Simulation summary

We ran WC on NiTa (P4/mmm) and found that its elastic stiffness coefficient c13 is 196.0 GPa, its elastic stiffness coefficient c33 is 346.1 GPa, its elastic stiffness coefficient c44 is 124.4 GPa, its ν_VRH is 0.368, its isotropic aggregate VP is 4.843 km/s and its polycrystalline transverse sound velocity is 2.212 km/s.
When Mg4GeSiO8 (P3m1) is calculated with DFT (PBEsol), the elastic stiffness coefficient c13 is 62.54 GPa, the elastic stiffness coefficient c33 is 328.5 GPa, the elastic stiffness coefficient c44 is 69.59 GPa, the ν_VRH is 0.265, the isotropic aggregate VP is 7.489 km/s and the polycrystalline transverse sound velocity is 4.237 km/s.
We ran GFN1-xTB (tight binding) on W2Mo2S7Se (P3m1) (remark: doubtful: it relaxed to a cell whose proportions differ from the given one's by over 8%) and found that its elastic stiffness coefficient c13 is 13.02 GPa, its elastic stiffness coefficient c33 is 83.35 GPa, its elastic stiffness coefficient c44 is 9.61 GPa and its ν_VRH is 0.274.
We ran HSE12s on CrNY2 (R-3m) and found that its elastic stiffness coefficient c13 is 20.44 GPa, its elastic stiffness coefficient c33 is 113.5 GPa, its elastic stiffness coefficient c44 is 24.74 GPa, its largest on-site spin moment is 4.486 Bohr magnetons, its ν_VRH is 0.245 and its isotropic aggregate VP is 5.032 km/s.
When CdAlPSe (R3m) is calculated with DFT (PBEsol), the elastic stiffness coefficient c13 is 44.14 GPa, the elastic stiffness coefficient c33 is 133.5 GPa, the elastic stiffness coefficient c44 is 24.31 GPa, the ν_VRH is 0.317, the isotropic aggregate VP is 4.921 km/s and the polycrystalline transverse sound velocity is 2.548 km/s.
We ran DFT (PBEsol) on Cs4HgP2 (R-3m) and found that its elastic stiffness coefficient c13 is 7.05 GPa, its elastic stiffness coefficient c33 is 32.47 GPa, its elastic stiffness coefficient c44 is 4.70 GPa, its ν_VRH is 0.303, its isotropic aggregate VP is 2.295 km/s and its polycrystalline transverse sound velocity is 1.221 km/s.
We ran DFT (PBEsol) on CaLa2Ru (R-3m) and found that its elastic stiffness coefficient c13 is 12.07 GPa, its elastic stiffness coefficient c33 is 39.52 GPa, its elastic stiffness coefficient c44 is 8.58 GPa, its ν_VRH is 0.300, its isotropic aggregate VP is 2.818 km/s and its polycrystalline transverse sound velocity is 1.507 km/s.
We ran GAM on Al2AsSb (P-4m2) and found that its elastic stiffness coefficient c13 is 34.67 GPa, its elastic stiffness coefficient c33 is 86.94 GPa, its elastic stiffness coefficient c44 is 42.63 GPa, its ν_VRH is 0.225, its empirically predicted hardness HV is 5.248 GPa and its isotropic aggregate VP is 5.073 km/s.